- ScY2LaP4 [P2/m, #10], Sc_i^0, 32-atom simulation cell: DFT-r2SCAN average DOS within approximately ±0.4 eV of the Fermi level 0.246 states/eV per atom
- CoNiSi [Pnma], (110) surface, 7.3 Å film: DFT-r2SCAN average DOS within approximately ±0.2 eV of the Fermi level 0.496 states/eV per atom, spin polarization near the Fermi level -15.57 %, max. atomic spin moment ms 1.543 μB
- Al3Rh2Nb [P4/mmm, #123]: DFT-PBEsol (remark: without LO-TO splitting) ω_max(Γ) 397 cm-1
- HgCd2Te3 (100) surface [Pmn21, #31], 4.6 Å thick film: DFT-HSE06 calculated electronic band gap 2.4 eV
- Sr2P2O7 (strontium pyrophosphate) [C2/m, #12]: DFT-r2SCAN E_f -3.0 eV atom⁻¹
- Ni6PtGe4 [P3m1], Sb substituting for Ge (site 1 of 4), 1 in 12: DFT-r2SCAN average DOS within approximately ±0.4 eV of the Fermi level 0.465 states/eV per atom
- Ba3Rh7B2 [C2/m], neutral B vacancy, 36-atom cell, from the pure elements: DFT-PBEsol defect formation enthalpy ΔHf 2.6 eV
- half-Heusler CoVGe, As_Ge, sublattice concentration 1/8: BEEF-vdW (remark: doubtful: the moment doesn't fit the electron count, so bands are partly filled on this k-mesh) total spin moment per cell 0.719 μB, max. atomic spin moment ms 0.184 μB
- VWO4 [I41md]: DFT-r2SCAN (remark: doubtful) mixing enthalpy with respect to P42/mnm VO2 and P42/mnm WO2 -41.44 meV per atom
- CoCu2Al4 [Cm], (010) surface, 5.5 Å film: DFT-HSE06 average DOS within approximately ±0.2 eV of the Fermi level 0.265 states/eV per atom, spin polarization near the Fermi level 8.87 %, max. atomic spin moment ms 1.732 μB
- Zn2CdMg2O5 [R-3m, #166], Cd_Mg^0, relative to the pure elements, supercell of 40 atoms: DFT (LDA) (remark: doubtful: it includes the strain energy of another functional's geometry) defect formation enthalpy ΔHf 3.8 eV
- Al2CaSe4 [Cccm, #66], Al_i^0, relative to the pure elements, supercell of 28 atoms: DFT-r2SCAN defect formation enthalpy ΔHf 2.9 eV